DFT results

crystal  symmetry  system  method  remark  electron work function [eV]
Ni₅Mn  -  (101̄0) surface slab, about 7 Å thick ({11-20} on the underlying hexagonal axes), with Pt for the outermost Ni  HISS  doubtful  4.86
Mo₂O₃  -  (101̄1) surface slab, about 10 Å thick  HSE06  -  3.81
ZrTeHI  -  Sb substituting for Te in a sheet, 1 in 9  r2SCAN  doubtful  4.16
In₂Rh₄LaCa(112̄0) surface  P6̄m2, #187  9.1 Å film  HSE06  -  3.34
MgIrRhAl  F-43m  (110) surface, 6.4 Å film  HSE12s  -  4.46
Al₅CoIr₄(101) surface  P4/mmm, #123  11.6 Å film  HSE06  doubtful  4.03
SnVS₂Se₂  P2/m, #10  isolated sheet, 2 layers  PBEsol+SOC  -  5.64
Ag₃Pd₄  -  (101) surface slab, about 8 Å thick ({771} on the underlying cubic axes)  HSE06  -  4.49
FeSi₂  -  (110) surface slab, about 8 Å thick, with Co for the outermost Fe  WC  -  4.91
rutile IrO₂(100) surface  -  11.2 Å film  r2SCAN  doubtful: the cells may differ in a second way, such as a distortion that only some of them made, so their differences needn't come from the stated change  6.20
Hf₂S(112̄0) surface  P3̄m1, #164  6.8 Å film  HISS+SOC  -  3.24
Ir₅Cr  -  (101̄0) surface slab, about 12 Å thick ({11-20} on the underlying hexagonal axes), with Co for the outermost Ir  PBEsol  doubtful  4.71
In₂PtSc(001) surface  Cmcm, #63  3.8 Å film  r2SCAN  -  4.02
Au₂CoLa₅(100) surface  Pbam, #55  9.0 Å film  PBEsol  -  2.75
Hf₅ScC₆  -  (010) surface slab, about 10 Å thick ({110} on the underlying cubic axes), with Ta for the outermost Hf  r2SCAN  -  4.47
delta′-Ti2N  I41/amd  (101) surface, 3.7 Å film  HSE06  doubtful: the k-mesh, or the interpolation on it, may be too coarse  2.80
TaV3Ga2C2  P3m1  (11-20) surface, 5.9 Å film  PBEsol  -  3.87
SnIn₂Ag₈(100) surface  C2/m, #12  14.3 Å film  MGGAC  -  4.35
GaIrZr₄(100) surface  I422, #97  13.2 Å film  PBEsol  -  3.43
TiCu₂Te₃  -  I atom occupying a Te lattice site (next to 3 Cu and 2 Ti) in a sheet, 8.33% I  HSE06  doubtful  4.12
Sr2Ag2In  C2/c  (100) surface, 5.1 Å film  PBEsol  -  2.49
Al₅CuPtCo  -  (110) surface slab, about 8 Å thick, with In for the outermost Al  LDA  -  4.51
Ir4InSe8  F-43m  (001) surface, 15.9 Å film  r2SCAN  -  5.28
Ir₆Zr₂B(111) surface  Fm3̄m, #225  4.6 Å film  PBEsol  -  4.96